DFT results

bare Ru(0001), Mo atom (in Cl3MoO; bonded to O and 3 Cl, and to 2 Ru of the surface) of the adsorbed product of the step MoOCl4 → MoOCl3* + Cl*, coverage 0.99 per nm² | r2SCAN+rVV10 (remark: the product may have lower forms) | r(Mo-O) 1.78 angstrom | distance from Mo to its nearest bonded Cl neighbour 2.37 angstrom | largest bond length d(Mo–Cl) 2.70 angstrom | minimum adsorbate–substrate bond length d(Mo–Ru) 2.38 angstrom | max. Mo-Ru bond length (adsorbate-substrate) 2.78 angstrom | height h above the top non-H atom of the adsorbate-free slab 2.0 angstrom
surface reaction TiBr4(ad) → TiBr3(ad) + Br(ad) on the Si termination of C54-TiSi2(111) in the presence of 10.3 preadsorbed Cl atoms per nm², slab cell with a surface area of 1.36 nm² | harmonic transition-state theory on rev-vdW-DF2 (remark: this method missed its lab check on clean surfaces' barriers; the surface itself rearranges; the layer rearranges into a lower form than its reference; it may split as it lands; the layer has a lower arrangement that the search missed; the saddle has no imaginary mode on a rigid slab; counts from the reactant's rearranged layer; the top may be too high, as its layer is in a higher form than the reactant's; may include a further rebuilding of the surface; may be too fast, as any rise to the separated fragments isn't counted) | log10(k_1/s⁻¹), forward step, T = 200 °C 1.3 | log10(k_1/s⁻¹), forward step, T = 300 °C 3.1 | log10(k_1/s⁻¹), forward step, T = 400 °C 4.4
amorphous InGaZnO4, In atom (bonded to 6 O; 2.66 Å from the defect) at interstitial H (charge +1; as a hydroxyl; nearest metals Zn at 2.4 Å, Zn at 2.5 Å, Zn at 2.5 Å, In at 2.7 Å and Ga at 2.9 Å) | LAK on r2SCAN geometries (remark: such values missed their lab check, which had only other elements; a learned potential made the glass) | C_Q (e²qQ/h) of ¹¹⁵In -234 MHz
alpha-zirconium diantimonide, structure optimized with r2SCAN, axes chosen so that b > a > c | DFT-HSE06 | average Fermi velocity 4.65 ×10⁵ m/s